Computed values

According to r2SCAN, Na$_{2}$NpPuN$_{4}$ [P2/m] has a G-modulus of 44.7 GPa, a Young's modulus of 116 GPa, a Poisson ratio of 0.30, a density ρ of 8.21 g/cm³, a bulk modulus of 80.9 GPa and a universal anisotropy of 3.7.
At the r2SCAN level, MgAg$_{5}$Ga [P4/mmm] shows an optical absorption per unit volume of a small spherical particle in water between 400 and 700 nm of 18 μm²/μm³ and an optical absorption per unit volume of a small spherical particle in water between 700 and 1350 nm of 1.9 μm²/μm³.
According to r2SCAN, Zn$_{5}$Al$_{3}$ [R$\bar{3}$m] has a zinc 3d density of states at the Fermi energy per eV per zinc atom of 0.011 and an aluminum 3p density of states at the Fermi energy per eV per aluminum atom of 0.26.
According to r2SCAN, YMgPt$_{2}$ [P4/mmm] has a formation energy per atom of -1.03 eV atom⁻¹.